{"compound": "BaCeAg2Cl8", "space_group": "P-1", "method": "r2SCAN+rVV10", "m_h* at 24° from [101̄] [mₑ]": 1.4, "effective mass of holes at 17° to the b-axis [mₑ]": 5.2, "m_h* at 22° from [11̄1] [mₑ]": 25}
{"compound": "trigonal HfSSe", "space_group": "P3m1", "method": "r2SCAN+rVV10", "effective hole mass parallel to the ab plane [mₑ]": 0.29, "c-axis hole mass m_h,c [mₑ]": 2.5}
{"compound": "rhombohedral NiO₆S₂", "space_group": "R3", "method": "r2SCAN+U+rVV10", "effective hole mass parallel to the ab plane [mₑ]": 12, "c-axis hole mass m_h,c [mₑ]": 1.5}
{"compound": "monoclinic AlMnO₅P", "space_group": "P2₁/c", "method": "r2SCAN+U", "m_h* at 12° from [101] [mₑ]": 8.6, "m_h* at 3° from [101̄] [mₑ]": 35}
{"compound": "tetragonal CmMnAsO", "space_group": "P4/nmm", "method": "r²SCAN", "effective hole mass parallel to the ab plane [mₑ]": 0.41, "c-axis hole mass m_h,c [mₑ]": 18}
{"compound": "tetragonal O₅PdPm₂Ra", "space_group": "P4/mbm", "method": "r²SCAN", "effective hole mass parallel to the ab plane [mₑ]": 4.6, "c-axis hole mass m_h,c [mₑ]": 3.3}
{"compound": "triclinic tetratitanium heptoxide", "space_group": "P1", "method": "r2SCAN+U", "m_h* (38° from b*) [mₑ]": 16, "hole mass 13° off the c-axis [mₑ]": 26}
{"compound": "orthorhombic CeF₆Ti", "space_group": "Immm", "method": "r2SCAN+U", "c-axis hole mass m_h,c [mₑ]": 11, "hole effective mass along [010] [mₑ]": 21, "hole effective mass along [100] [mₑ]": 22}
{"compound": "monoclinic Ca₄F₁₀V", "space_group": "C2/m", "method": "r2SCAN+U", "hole effective mass along [010] [mₑ]": 7.3, "hole effective mass along [100] [mₑ]": 11}
{"compound": "tetragonal Br₆PoRb₂", "space_group": "I4/m", "method": "r2SCAN+rVV10", "effective hole mass parallel to the ab plane [mₑ]": 1.3, "c-axis hole mass m_h,c [mₑ]": 13}
{"compound": "tetragonal BaCdHSb", "space_group": "P4/nmm", "method": "r2SCAN+rVV10", "effective hole mass parallel to the ab plane [mₑ]": 0.68, "c-axis hole mass m_h,c [mₑ]": 0.16}
{"compound": "monoclinic C₁₂H₉BrClN₃O₃", "space_group": "Cc", "method": "r2SCAN+rVV10", "hole effective mass at 6° from the normal to the bc plane [mₑ]": 7.6, "hole effective mass along [010] [mₑ]": 12, "hole mass 6° off the c-axis [mₑ]": 17}